[DD-r2SCANH with spin-orbit coupling] Sr3BaN2Br2 (No. 166): energy by which the lowest direct gap exceeds the band gap with the DD-r2SCANH functional = 0.00 eV